Calculated properties

We ran DFT-r2SCAN on CdZn$_{3}$Se$_{4}$ (space group #115) and found that its cell parameter a is 4.072 Å and its unit-cell parameter c is 11.65 Å.

When a Si-on-N substitution in In$_{4}$NP$_{3}$ (space group #25) (1 out of 4) is calculated with DFT-r2SCAN, the cell parameter a is 4.054 Å, the unit cell dimension b is 8.140 Å, the unit-cell parameter c is 5.721 Å, the ⟨d$_{NN}$⟩ (dopant site, 4-fold coordination) is 2.572 Å and the change in average atomic volume is 3.399 %.

We ran DFT-r2SCAN on a Ge-on-P substitution in Ga$_{3}$AlP$_{2}$Sb$_{2}$ (space group #5) (1 out of 8) and found that its cell parameter a is 13.01 Å, its unit cell dimension b is 5.797 Å, its unit-cell parameter c is 5.796 Å, its ⟨d$_{NN}$⟩ (dopant site, 4-fold coordination) is 2.450 Å and its change in average atomic volume is 0.850 %.

When a Cl-on-Se substitution (site 1 of 9) in Hf$_{3}$Zr$_{2}$SSe$_{9}$ (space group #156) (1 out of 36) is calculated with r2SCAN+D3(BJ), the cell parameter a is 3.749 Å, the unit-cell parameter c is 30.80 Å, the ⟨d$_{NN}$⟩ (dopant site, 3-fold coordination) is 2.690 Å and the change in average atomic volume is -0.383 %.

When Y$_{2}$PdAu$_{3}$Ga$_{4}$ (space group #21) is calculated with DFT-r2SCAN, the cell parameter a is 5.965 Å, the unit cell dimension b is 5.972 Å and the unit-cell parameter c is 10.79 Å.

We ran r2SCAN+rVV10 on W substituting for Re in NiRe2O8 (space group P-3m1) (1 in 6) and found that its cell parameter a is 5.631 Å, its ⟨d$_{NN}$⟩ (dopant site, 4-fold coordination) is 1.775 Å and its change in average atomic volume is -0.766 %.

When a La-on-Ti substitution (site 2 of 2) in TiAl$_{3}$ (space group #139) (dopant: La, 12.5%) is calculated with DFT-r2SCAN, the cell parameter a is 3.916 Å, the unit-cell parameter c is 34.15 Å, the ⟨d$_{NN}$⟩ (dopant site, 12-fold coordination) is 2.966 Å and the change in average atomic volume is 4.946 %.

When Mg2MnNi3 (space group P63/mmc) is calculated with DFT-r2SCAN, the cell parameter a is 4.914 Å and the unit-cell parameter c is 7.749 Å.